DFT results

ωB97M-V/SMD//B3LYP-D4 gives TS2 (aqueous In–P cleavage by OH⁻, InCl2(H2O)-PH2 cluster model of InP) (3 further explicit waters, etchant at 1 mol/L, hydrolysis; at this point: In-P breaks) an In–P(leaving group) Wiberg bond index of 0.10 and an intrinsic atomic orbital (IAO) charge of the departing phosphorus of 0.07 e.